Simulation summary

r2SCAN meta-GGA predicts that lanthanum(III) molybdate (La2Mo3O12) (space group C2/c, monoclinic) has a one-dimensional rms displacement of La atoms at 298 K of 0.084 Å, a one-dimensional rms displacement of Mo atoms at 298 K of 0.093 Å and a one-dimensional rms displacement of O atoms at 298 K of 0.117 Å.
r2SCAN meta-GGA predicts that orthorhombic Fe3B (space group Pnma) has a one-dimensional rms displacement of Fe atoms at 298 K of 0.064 Å and a one-dimensional rms displacement of B atoms at 298 K of 0.073 Å.
r2SCAN meta-GGA gives eta-carbide CMo6Ni6 a one-dimensional rms displacement of Mo atoms at 298 K of 0.060 Å, a one-dimensional rms displacement of Ni atoms at 298 K of 0.061 Å and a one-dimensional rms displacement of C atoms at 298 K of 0.065 Å.
r2SCAN meta-GGA predicts that NaTmGeO4 (space group Pnma) has a one-dimensional rms displacement of Na atoms at 298 K of 0.108 Å, a one-dimensional rms displacement of Tm atoms at 298 K of 0.067 Å, a one-dimensional rms displacement of Ge atoms at 298 K of 0.068 Å and a one-dimensional rms displacement of O atoms at 298 K of 0.086 Å.
r2SCAN meta-GGA predicts that BO3SbSr3 (space group P63/mmc, hexagonal) has a one-dimensional rms displacement of Sr atoms at 298 K of 0.091 Å, a one-dimensional rms displacement of Sb atoms at 298 K of 0.092 Å, a one-dimensional rms displacement of B atoms at 298 K of 0.080 Å and a one-dimensional rms displacement of O atoms at 298 K of 0.095 Å.
r2SCAN+rVV10 gives Ba2BiOSbSr2 (space group I4mm, tetragonal) a one-dimensional rms displacement of Ba atoms at 298 K of 0.114 Å, a one-dimensional rms displacement of Sr atoms at 298 K of 0.099 Å, a one-dimensional rms displacement of Bi atoms at 298 K of 0.100 Å, a one-dimensional rms displacement of Sb atoms at 298 K of 0.099 Å and a one-dimensional rms displacement of O atoms at 298 K of 0.128 Å.
r2SCAN meta-GGA gives Se4TiV2 (space group C2/m, monoclinic) a one-dimensional rms displacement of Ti atoms at 298 K of 0.084 Å, a one-dimensional rms displacement of V atoms at 298 K of 0.085 Å and a one-dimensional rms displacement of Se atoms at 298 K of 0.081 Å.
r2SCAN+rVV10 gives Ba4SnTe5 (space group I4, tetragonal) a one-dimensional rms displacement of Ba atoms at 298 K of 0.120 Å, a one-dimensional rms displacement of Sn atoms at 298 K of 0.166 Å and a one-dimensional rms displacement of Te atoms at 298 K of 0.125 Å.
r2SCAN meta-GGA gives B2MgO7U (space group Pbcm, orthorhombic) a one-dimensional rms displacement of Mg atoms at 298 K of 0.081 Å, a one-dimensional rms displacement of U atoms at 298 K of 0.072 Å, a one-dimensional rms displacement of B atoms at 298 K of 0.092 Å and a one-dimensional rms displacement of O atoms at 298 K of 0.112 Å.
r2SCAN+rVV10 predicts that ordered AgGa0.5Al0.5Te2 (space group I-4, tetragonal) has a one-dimensional rms displacement of Ag atoms at 298 K of 0.171 Å, a one-dimensional rms displacement of Ga atoms at 298 K of 0.122 Å, a one-dimensional rms displacement of Al atoms at 298 K of 0.120 Å and a one-dimensional rms displacement of Te atoms at 298 K of 0.125 Å.
r2SCAN+rVV10 predicts that BeCd3Se4 (space group P-43m, cubic) has a one-dimensional rms displacement of Cd atoms at 298 K of 0.133 Å, a one-dimensional rms displacement of Be atoms at 298 K of 0.120 Å and a one-dimensional rms displacement of Se atoms at 298 K of 0.113 Å.
r2SCAN meta-GGA gives Mg2O4Zr (space group C2/m, monoclinic) a one-dimensional rms displacement of Mg atoms at 298 K of 0.074 Å, a one-dimensional rms displacement of Zr atoms at 298 K of 0.066 Å and a one-dimensional rms displacement of O atoms at 298 K of 0.078 Å.
r2SCAN+rVV10 predicts that K3P11 (space group Pbcn) has a one-dimensional rms displacement of K atoms at 298 K of 0.186 Å and a one-dimensional rms displacement of P atoms at 298 K of 0.168 Å.
r2SCAN meta-GGA predicts that AgCu4Er (space group F-43m, cubic) has a one-dimensional rms displacement of Er atoms at 298 K of 0.077 Å, a one-dimensional rms displacement of Cu atoms at 298 K of 0.083 Å and a one-dimensional rms displacement of Ag atoms at 298 K of 0.090 Å.
r2SCAN meta-GGA predicts that barium vanadate chloride (Ba5V3O12Cl) (space group P63/m, hexagonal) has a one-dimensional rms displacement of Ba atoms at 298 K of 0.096 Å, a one-dimensional rms displacement of V atoms at 298 K of 0.083 Å, a one-dimensional rms displacement of O atoms at 298 K of 0.119 Å and a one-dimensional rms displacement of Cl atoms at 298 K of 0.121 Å.
r2SCAN meta-GGA gives γ-manganese tetraphosphide a one-dimensional rms displacement of Mn atoms at 298 K of 0.050 Å and a one-dimensional rms displacement of P atoms at 298 K of 0.059 Å.
r2SCAN+rVV10 predicts that CrMo2S4Se2 (space group R3m, rhombohedral) has a one-dimensional rms displacement of Cr atoms at 298 K of 0.081 Å, a one-dimensional rms displacement of Mo atoms at 298 K of 0.066 Å, a one-dimensional rms displacement of Se atoms at 298 K of 0.086 Å and a one-dimensional rms displacement of S atoms at 298 K of 0.077 Å.
r2SCAN meta-GGA predicts that Ca5(PO4)3Br (space group P63/m) has a one-dimensional rms displacement of Ca atoms at 298 K of 0.092 Å, a one-dimensional rms displacement of P atoms at 298 K of 0.073 Å, a one-dimensional rms displacement of O atoms at 298 K of 0.104 Å and a one-dimensional rms displacement of Br atoms at 298 K of 0.110 Å.
r2SCAN meta-GGA gives rhombohedral trinickel disulphide a one-dimensional rms displacement of Ni atoms at 298 K of 0.073 Å and a one-dimensional rms displacement of S atoms at 298 K of 0.070 Å.
r2SCAN+rVV10 predicts that YPSe2S2 (space group P-1) has a one-dimensional rms displacement of Y atoms at 298 K of 0.125 Å, a one-dimensional rms displacement of P atoms at 298 K of 0.115 Å, a one-dimensional rms displacement of Se atoms at 298 K of 0.128 Å and a one-dimensional rms displacement of S atoms at 298 K of 0.131 Å.
r2SCAN meta-GGA predicts that beta-K2SO4-type Cs2SeO4 (space group Pnma) has a one-dimensional rms displacement of Cs atoms at 298 K of 0.149 Å, a one-dimensional rms displacement of Se atoms at 298 K of 0.122 Å and a one-dimensional rms displacement of O atoms at 298 K of 0.178 Å.
r2SCAN+rVV10 predicts that LaTeCl (space group P4/nmm) has a one-dimensional rms displacement of La atoms at 298 K of 0.089 Å, a one-dimensional rms displacement of Te atoms at 298 K of 0.092 Å and a one-dimensional rms displacement of Cl atoms at 298 K of 0.098 Å.
r2SCAN+rVV10 predicts that ordered InSb0.75As0.25 (space group P-43m, cubic) has a one-dimensional rms displacement of In atoms at 298 K of 0.123 Å, a one-dimensional rms displacement of Sb atoms at 298 K of 0.113 Å and a one-dimensional rms displacement of As atoms at 298 K of 0.111 Å.
r2SCAN+rVV10 predicts that Be4CdTe5 (space group I-4m2, tetragonal) has a one-dimensional rms displacement of Cd atoms at 298 K of 0.124 Å, a one-dimensional rms displacement of Be atoms at 298 K of 0.105 Å and a one-dimensional rms displacement of Te atoms at 298 K of 0.091 Å.